With DFT-r2SCAN, we obtain for an As interstitial defect in c-silicon (charge +1) an on-site force constant of As along the softest direction of 4.7 eV/Å², an on-site force constant of As along the intermediate principal axis of 9.3 eV/Å² and an on-site spring constant k$_{max}$ of arsenic in the direction of greatest stiffness of 15.2 eV/Å².
With DFT-PBEsol, we obtain for As on O's site in MgO in Fm-3m (charge -1) an isotropic on-site force constant of As of 24.2 eV/Å².